ZrSnSe4, sheet, +2.4% uniaxial strain in its plane, at right angles to a shortest lattice vector / LDA / work function: 5.95 eV
LaTe3, ultrathin sheet / PBEsol / work function: 5.05 eV
Zr2VTiSe8, ultrathin sheet / WC / work function: 5.41 eV
MoReS4, ultrathin sheet, -1.6% biaxial strain in its plane / optB88-vdW / work function: 4.78 eV
TaWS2Se2, ultrathin sheet / PBE (remark: doubtful) / work function: 5.30 eV
VOBr, sheet / PBEsol / work function: 4.93 eV
TiSnSSe3, ultrathin sheet / r2SCAN+SOC / work function: 5.93 eV
HfSnS2Se2, sheet / PBE (remark: doubtful) / work function: 5.88 eV